First-principles data

DFT (PBEsol) predicts that Au_Li (next to 1 Cd, 10 Li and 3 Zn) in intermetallic Li6CdZn (space group No. 166) (1 in every 24 substituted) has a lattice constant a of 4.523 Å, a lattice constant c of 22.29 Å, a mean distance from the doped site to its 14 nearest neighbours of 2.891 Å and a change in volume per atom of -1.917 %.